Computed values

rev-vdW-DF2 gives adsorbed BI on Cu(111) a minimum bond length from adsorbed-species boron to surface copper of 2.02 Å and a length of the B–I bond in the adsorbed state of 2.11 Å.